As-site-doped BAs (F-43m) with 5.7×10²⁰ S atoms per cm³ (1.56% of that sublattice), regularly spaced neutral dopants, constrained to the pristine r2SCAN cell, no SO coupling by r2SCAN meta-GGA (remark: not checked against measurements) -> VBM shift upon doping, with host-core alignment -0.040 eV, spectral weight retained by the valence band edge 99 %, atom-projected weight of S at the valence band edge E$_V$ 0.5 %, E$_C$(doped) − E$_C$(undoped) with the host cores aligned -0.069 eV, CBM spectral weight 96 %, S character of the CBM 3.8 %